Calculated properties

Calculations on CF3C(O)2CHC(CF3)O* on Ir(211) with rev-vdW-DF2 yield a shortest adsorbate-to-substrate O–Ir bond distance of 1.95 Å, a shortest adsorbate-to-substrate C–Ir bond distance of 2.12 Å, a longest O–C bond in the adsorbed species of 1.41 Å, a longest C-C bond length in the adsorbate of 1.56 Å and a longest C–F bond in the adsorbed species of 1.35 Å.